Relaxed structures from a DFT study of these cases:
- trihydrido(trimethylamine)aluminium adsorbed on a full inhibitor layer of butanethiol (bound by BuSH → C4H9S* + ½ H2; 5.7 per nm²) on bare Ru(0001)
- the reaction AlH3(NMe3) → AlH2(NMe3)* + H* (AlH3(NMe3) = trihydrido(trimethylamine)aluminium) at a full inhibitor layer of butanethiol (bound by BuSH → C4H9S* + ½ H2; 5.7 per nm²) on bare Ru(0001)
- the reaction [C4H9S]* + AlH3(NMe3) → H* + [C4H9S]AlH2(NMe3) (AlH3(NMe3) = trihydrido(trimethylamine)aluminium) at a full inhibitor layer of butanethiol (bound by BuSH → C4H9S* + ½ H2; 5.7 per nm²) on bare Ru(0001)
- trihydrido(trimethylamine)aluminium adsorbed on a full inhibitor layer of butanethiol (bound by BuSH → C4H9S* + ½ H2; 5.7 per nm²), less one molecule per cell, on bare Ru(0001)
- the reaction AlH3(NMe3) → AlH2(NMe3)* + H* (AlH3(NMe3) = trihydrido(trimethylamine)aluminium) at a full inhibitor layer of butanethiol (bound by BuSH → C4H9S* + ½ H2; 5.7 per nm²), less one molecule per cell, on bare Ru(0001)
- the reaction [C4H9S]* + AlH3(NMe3) → H* + [C4H9S]AlH2(NMe3)* (AlH3(NMe3) = trihydrido(trimethylamine)aluminium) at a full inhibitor layer of butanethiol (bound by BuSH → C4H9S* + ½ H2; 5.7 per nm²), less one molecule per cell, on bare Ru(0001)

They can include metastable forms and reference structures, such as a clean host or a free molecule. Learned potentials proposed many of the starting structures, and made any amorphous part.

A slab (AlC35H84NRu100S8), relaxed in r2SCAN+rVV10 with the first 50 atoms held:
229
Lattice="13.485 0 0 -6.7425 11.6784 0 0 0 30" pbc="T T F"
Ru 0 1.557 6
Ru 2.697 1.557 6
Ru 5.394 1.557 6
Ru 8.091 1.557 6
Ru 10.788 1.557 6
Ru -1.349 3.893 6
Ru 1.348 3.893 6
Ru 4.045 3.893 6
Ru 6.742 3.893 6
Ru 9.439 3.893 6
Ru -2.697 6.229 6
Ru 0 6.229 6
Ru 2.697 6.229 6
Ru 5.394 6.229 6
Ru 8.091 6.229 6
Ru -4.046 8.564 6
Ru -1.349 8.564 6
Ru 1.348 8.564 6
Ru 4.045 8.564 6
Ru 6.742 8.564 6
Ru -5.394 10.9 6
Ru -2.697 10.9 6
Ru 0 10.9 6
Ru 2.697 10.9 6
Ru 5.394 10.9 6
Ru 1.348 0.779 8.126
Ru 4.045 0.779 8.126
Ru 6.742 0.779 8.126
Ru 9.439 0.779 8.126
Ru 12.136 0.779 8.126
Ru 0 3.114 8.126
Ru 2.697 3.114 8.126
Ru 5.394 3.114 8.126
Ru 8.091 3.114 8.126
Ru 10.788 3.114 8.126
Ru -1.349 5.45 8.126
Ru 1.348 5.45 8.126
Ru 4.045 5.45 8.126
Ru 6.742 5.45 8.126
Ru 9.439 5.45 8.126
Ru -2.697 7.786 8.126
Ru 0 7.786 8.126
Ru 2.697 7.786 8.126
Ru 5.394 7.786 8.126
Ru 8.091 7.786 8.126
Ru -4.046 10.121 8.126
Ru -1.349 10.121 8.126
Ru 1.348 10.121 8.126
Ru 4.045 10.121 8.126
Ru 6.742 10.121 8.126
Ru 8.099 1.548 10.22
Ru 0.007 1.563 10.24
Ru 2.7 1.57 10.241
Ru 5.395 1.556 10.224
Ru 10.779 1.566 10.235
Ru -1.36 3.889 10.246
Ru -2.709 6.242 10.233
Ru -0.005 6.225 10.22
Ru 5.399 6.233 10.244
Ru 8.088 6.231 10.248
Ru -4.05 8.572 10.227
Ru -1.347 8.557 10.236
Ru 4.049 8.566 10.231
Ru 0.003 10.905 10.243
Ru 2.706 10.907 10.228
Ru 1.352 3.879 10.267
Ru 4.039 3.894 10.264
Ru 6.738 3.888 10.252
Ru 9.442 3.9 10.258
Ru 2.696 6.228 10.274
Ru 1.355 8.558 10.25
Ru 6.737 8.564 10.261
Ru -5.39 10.904 10.27
Ru -2.707 10.905 10.273
Ru 5.397 10.891 10.253
Ru 1.35 0.818 12.348
Ru 4.09 0.78 12.35
Ru 6.783 0.788 12.289
Ru 9.413 0.757 12.258
Ru 12.051 0.788 12.313
Ru 5.425 3.12 12.312
Ru 8.11 3.125 12.306
Ru 10.779 3.068 12.313
Ru 4.051 5.437 12.337
Ru 9.412 5.426 12.333
Ru -1.357 5.458 12.28
Ru 1.327 5.49 12.301
Ru 6.733 5.477 12.276
Ru -2.699 7.766 12.304
Ru 0 7.814 12.295
Ru 2.682 7.761 12.329
Ru 5.415 7.758 12.341
Ru 8.08 7.768 12.329
Ru -1.342 10.096 12.298
Ru 1.352 10.124 12.316
Ru 4.032 10.123 12.319
Ru -0.038 3.176 12.375
Ru 2.725 3.168 12.393
Ru -4.038 10.118 12.358
Ru 6.726 10.121 12.375
H 2.674 0.067 13.314
H 1.381 2.274 13.397
S 4.081 8.567 14.043
S 5.53 1.371 14.091
S -4.026 8.423 14.055
S 0.075 9.32 14.093
H 6.72 10.053 14.138
S -0.328 4.763 14.189
Al 0.113 0.135 14.281
S 3.683 4.223 14.303
S 8.869 4.157 14.263
S 11.63 1.419 14.551
H 9.327 1.332 15.123
H 7.307 5.772 15.214
H 3.266 11.379 15.186
H 6.679 4.118 15.301
H 1.208 7.593 15.298
H 2.777 1.196 15.361
H -2.364 4.328 15.406
H -3.938 11.111 15.367
C 10.184 0.74 15.472
H 1.601 4.508 15.487
C 7.567 4.736 15.458
H 6.854 0.093 15.617
C 0.39 8.263 15.575
C 5.847 0.506 15.702
C -1.319 4.384 15.719
C 2.626 4.81 15.703
H 2.652 5.901 15.711
H -3.858 6.728 15.694
H -0.514 7.664 15.683
H 5.734 9.014 15.655
H -1.598 11.347 15.738
C -4.168 7.772 15.78
C 4.658 8.88 15.778
C 2.497 0.311 15.934
H -1.011 3.379 15.994
H 8.248 7.792 16.02
N 1.027 0.294 16.129
H 4.215 9.833 16.082
H 0.897 2.39 16.15
H 4.769 6.842 16.45
H 7.695 9.904 16.498
H -2.285 8.4 16.615
H -3.538 9.605 16.717
H 1.667 9.587 16.655
C 0.666 1.554 16.811
H 4.783 2.005 16.815
H -1.696 6.243 16.751
C 4.348 7.797 16.786
C -3.354 8.533 16.808
C 0.704 9.085 16.806
H 2.982 0.323 16.918
C 5.712 1.436 16.889
H 6.515 2.181 16.856
H 3.187 3.118 16.88
C 8.12 4.593 16.867
C -1.116 5.325 16.892
H 3.265 7.66 16.862
H -0.044 9.874 16.926
C 10.42 0.945 16.96
H -0.396 1.557 17.041
H 8.402 3.546 17.039
C 3.117 4.204 17.006
H 9.051 5.166 16.955
H -0.068 5.629 16.962
C -6.08 10.83 16.991
H 10.75 1.978 17.128
H 4.135 4.547 17.226
H 6.327 10.824 17.154
H 11.243 0.298 17.294
H 8.39 1.338 17.512
H 2.1 11.333 17.639
H 1.249 1.644 17.734
H 6.84 6.077 17.742
C 9.199 0.671 17.824
H 1.189 4.146 17.942
H 6.242 4.437 17.899
H 1.428 7.398 17.925
C 7.151 5.047 17.951
H -5.567 10.909 17.957
C 0.741 8.238 18.072
H 6.002 8.236 18.095
H 6.62 0.022 18.234
C 5.751 0.684 18.216
H 10.873 4.42 18.16
C 2.196 4.5 18.183
C -1.539 4.641 18.198
H -0.243 7.786 18.222
C -3.697 8.088 18.227
C 4.908 8.172 18.16
H 4.875 0.025 18.281
H -1.039 3.666 18.258
H 2.109 5.582 18.311
H -3.435 7.032 18.344
H 8.7 8.14 18.365
H 4.561 9.18 18.424
H 4.816 6.177 18.998
H -1.922 8.925 19.159
H 2.152 9.437 19.206
H -3.337 9.968 19.242
C 9.489 0.857 19.306
C 7.756 4.962 19.346
C 4.513 7.194 19.257
C -3.006 8.927 19.293
C 1.146 9.02 19.313
C 5.798 1.617 19.416
H 6.709 2.22 19.397
H 4.952 2.306 19.412
H 2.714 2.78 19.4
H 8.607 5.638 19.447
H 3.431 7.189 19.404
H 9.81 1.882 19.516
C 2.653 3.869 19.489
C -1.214 5.437 19.455
H -0.139 5.615 19.536
H -1.705 6.412 19.455
H 0.464 9.855 19.494
H 10.29 0.189 19.635
H 8.117 3.951 19.555
H 3.644 4.229 19.777
H 8.61 0.648 19.92
H 7.029 5.22 20.12
H 4.978 7.451 20.211
H 1.141 8.387 20.204
H 1.965 4.096 20.306
H -3.22 8.559 20.299
H 5.781 1.067 20.36
H -1.535 4.905 20.353

A slab (C28H64Ru100S7), relaxed in r2SCAN+rVV10 with the first 50 atoms held:
199
Lattice="13.485 0 0 -6.7425 11.6784 0 0 0 30" pbc="T T F"
Ru 0 1.557 6
Ru 2.697 1.557 6
Ru 5.394 1.557 6
Ru 8.091 1.557 6
Ru 10.788 1.557 6
Ru -1.349 3.893 6
Ru 1.348 3.893 6
Ru 4.045 3.893 6
Ru 6.742 3.893 6
Ru 9.439 3.893 6
Ru -2.697 6.229 6
Ru 0 6.229 6
Ru 2.697 6.229 6
Ru 5.394 6.229 6
Ru 8.091 6.229 6
Ru -4.046 8.564 6
Ru -1.349 8.564 6
Ru 1.348 8.564 6
Ru 4.045 8.564 6
Ru 6.742 8.564 6
Ru -5.394 10.9 6
Ru -2.697 10.9 6
Ru 0 10.9 6
Ru 2.697 10.9 6
Ru 5.394 10.9 6
Ru 1.348 0.779 8.126
Ru 4.045 0.779 8.126
Ru 6.742 0.779 8.126
Ru 9.439 0.779 8.126
Ru 12.136 0.779 8.126
Ru 0 3.114 8.126
Ru 2.697 3.114 8.126
Ru 5.394 3.114 8.126
Ru 8.091 3.114 8.126
Ru 10.788 3.114 8.126
Ru -1.349 5.45 8.126
Ru 1.348 5.45 8.126
Ru 4.045 5.45 8.126
Ru 6.742 5.45 8.126
Ru 9.439 5.45 8.126
Ru -2.697 7.786 8.126
Ru 0 7.786 8.126
Ru 2.697 7.786 8.126
Ru 5.394 7.786 8.126
Ru 8.091 7.786 8.126
Ru -4.046 10.121 8.126
Ru -1.349 10.121 8.126
Ru 1.348 10.121 8.126
Ru 4.045 10.121 8.126
Ru 6.742 10.121 8.126
Ru 8.101 1.547 10.229
Ru 5.394 1.561 10.231
Ru 4.04 3.892 10.249
Ru 6.737 3.892 10.244
Ru -2.7 6.239 10.245
Ru -0.004 6.223 10.234
Ru 8.095 6.23 10.25
Ru -4.048 8.568 10.234
Ru 4.05 8.568 10.23
Ru -5.394 10.907 10.241
Ru -2.703 10.91 10.236
Ru 0.002 10.905 10.248
Ru 5.394 10.91 10.247
Ru 0.008 1.555 10.25
Ru 2.68 1.561 10.257
Ru 10.788 1.562 10.255
Ru -1.35 3.894 10.25
Ru 1.35 3.885 10.261
Ru 9.444 3.898 10.255
Ru 2.694 6.228 10.259
Ru 5.396 6.242 10.253
Ru -1.355 8.557 10.254
Ru 1.357 8.558 10.258
Ru 6.736 8.567 10.265
Ru 2.703 10.91 10.254
Ru 1.332 0.76 12.319
Ru 4.026 0.757 12.321
Ru 6.799 0.775 12.307
Ru 9.467 0.784 12.296
Ru 12.124 0.773 12.305
Ru 5.41 3.096 12.306
Ru 8.127 3.134 12.322
Ru 10.798 3.066 12.297
Ru -1.352 5.438 12.32
Ru 4.042 5.432 12.314
Ru 9.419 5.412 12.326
Ru 1.344 5.496 12.283
Ru 6.74 5.468 12.284
Ru -2.695 7.769 12.33
Ru 0.007 7.816 12.318
Ru 2.688 7.776 12.335
Ru 5.41 7.79 12.34
Ru 8.061 7.791 12.329
Ru -1.341 10.098 12.307
Ru 1.361 10.133 12.318
Ru -4.051 10.151 12.311
Ru 4.058 10.175 12.33
Ru 6.743 10.181 12.284
Ru -0.045 3.134 12.392
Ru 2.696 3.16 12.402
H 1.341 2.297 13.367
S 5.434 1.482 13.986
S -4.086 8.615 14.031
S 3.998 8.638 14.055
S -0.084 9.308 14.125
S 3.595 4.319 14.297
S 8.606 4.334 14.281
S -0.495 4.507 14.259
H 6.595 5.847 14.312
H -5.609 10.789 14.885
H 10.999 3.3 14.993
C 7.11 5.137 15.007
H 1.77 5.799 15.019
H 6.39 4.347 15.231
H -1.544 7.902 15.369
H 3.124 10.374 15.422
C -1.644 3.778 15.503
C 2.593 5.274 15.509
C -0.583 8.354 15.634
H 0.148 7.548 15.738
C -4.199 9.416 15.704
C 3.775 9.533 15.673
H -3.306 10.046 15.741
C 5.392 1.395 15.819
C -5.463 10.24 15.826
H 3.295 6.026 15.878
H 7.155 9.578 15.934
H 4.769 9.922 15.908
H 4.89 0.451 16.046
H 7.413 0.694 15.996
H -0.068 0.907 15.996
H -1.064 2.993 15.998
H -2.697 5.586 15.956
H 8.301 6.627 15.979
H 5.96 7.417 16.016
H 4.745 2.222 16.129
H 7.243 2.425 16.192
H 1.341 3.696 16.232
C 7.489 5.939 16.238
C 6.774 1.467 16.44
C -2.107 4.831 16.489
H 2.24 8.272 16.485
H -4.12 8.627 16.458
C 2.099 4.382 16.629
H -1.322 10.081 16.667
H 2.217 0.213 16.821
C 6.306 6.723 16.791
C 3.206 8.691 16.792
H -1.235 5.347 16.907
C -0.671 9.223 16.87
C 0.084 0.45 16.979
H 2.922 3.757 16.999
H 7.882 5.255 17
H 5.472 6.033 16.976
H 3.863 7.842 17.001
C -5.409 11.257 16.962
H 0.314 9.639 17.109
H 9.643 3.791 17.181
H 5.935 11.538 17.208
H 0.803 5.921 17.374
C 10.55 4.223 17.615
H 0.157 1.248 17.722
C 1.523 5.2 17.779
H -2.177 7.998 17.792
H 7.495 8.149 17.915
H 2.34 10.347 17.858
H -5.282 10.753 17.928
C 6.704 1.287 17.955
H 11.099 3.386 18.064
C 6.647 7.477 18.07
C -1.217 8.448 18.066
C 3.031 9.522 18.062
H 6.355 0.272 18.176
H 8.839 0.953 18.175
H 2.324 5.798 18.229
H 9.67 6.096 18.268
H -0.55 7.607 18.29
H 3.988 9.989 18.322
H 5.947 1.964 18.37
H 0.012 3.787 18.416
H 5.807 8.083 18.42
C 8.041 1.54 18.638
H 8.326 2.591 18.559
C 10.2 5.239 18.693
C 0.851 4.343 18.842
H 6.918 6.787 18.873
H 1.572 8.222 19
H -2.103 10.128 19.104
H -2.381 5.619 19.175
C 2.526 8.699 19.238
H 1.552 3.615 19.258
C -1.389 9.324 19.298
H 9.564 4.806 19.469
H 3.233 7.906 19.495
H -0.442 9.785 19.588
H 8.005 1.282 19.699
H 0.467 4.947 19.667
H 2.38 9.317 20.126
H -1.755 8.749 20.15

A molecule (AlC7H20NS), relaxed in r2SCAN+rVV10:
30
AlC7H20NS
C -4.206 1.353 -2.22
C -3.261 1.466 -1.032
C -2.564 0.149 -0.718
C -1.612 0.219 0.466
S -0.187 1.356 0.199
H -3.664 1.056 -3.121
H -4.981 0.604 -2.04
H -4.703 2.302 -2.429
H -3.815 1.796 -0.146
H -2.505 2.23 -1.226
H -3.32 -0.617 -0.502
H -2.012 -0.197 -1.599
H -1.236 -0.778 0.703
H -2.133 0.594 1.351
Al 1.293 -0.019 -0.736
H 0.673 -1.416 -1.207
H 2.422 0.707 -1.598
C 1.61 -1.34 1.832
N 2.45 -0.662 0.824
C 3.131 0.492 1.446
C 3.45 -1.605 0.289
H 0.871 -0.631 2.203
H 1.101 -2.181 1.363
H 2.228 -1.7 2.66
H 2.378 1.186 1.815
H 3.766 0.155 2.272
H 3.741 0.991 0.694
H 4.099 -1.969 1.092
H 2.936 -2.446 -0.174
H 4.052 -1.097 -0.463
